{"compound": "the gas-phase dissociative electron attachment e⁻ + In(SiCl3)Cl2 → In(SiCl3)Cl⁻ + Cl", "method": "CCSD(T)//ωB97X-D3(BJ)", "remark": "not checked against measurements", "0 K thermochemical limit for the reaction [eV]": 0.52}
{"compound": "interstitial Cl in amorphous In-Ga-Zn oxide (In:Ga:Zn = 2:3:1)", "system": "mean over sites", "method": "hybrid DFT (HSE06)", "remark": "a learned potential made the glass; not checked against measurements; a lower hop is often missed; one hop doesn't show how mobile it is", "lowest single-hop migration barrier of Cl, charge -1 [eV]": 1.11}